DFT results

crystal, space group, theory, remark, DOS within ~0.2 eV of E_F [states/eV per atom]
intermetallic SrMg₂Ni, No. 63, r²SCAN, "doubtful: the k-mesh, or the interpolation on it, may be too coarse", 0.681